Simulation summary

rhombohedral AgNO3 (R-3c) was studied in r2SCAN meta-GGA, where its calculated energy band gap equals 1.9 eV.